{"formula": "AgMgInS3", "sg": "Cm", "xc": "r²SCAN", "ρ_calc [g/cm³]": 3.962, "mean NN distance [Å]": 2.455, "lattice constant a [Å]": 13.52, "b-axis length [Å]": 4.055, "cell length c [Å]": 5.802, "angle β between the conventional lattice vectors a and c [°]": 115.2}
{"formula": "Al1 Cu1 Rh2", "sg": "P4/mmm", "xc": "r²SCAN", "ρ_calc [g/cm³]": 9.519, "mean NN distance [Å]": 2.561, "lattice constant a [Å]": 4.178, "cell length c [Å]": 2.961, "average distance from the Rh site to its 12 nearest neighbors [Å]": 2.692}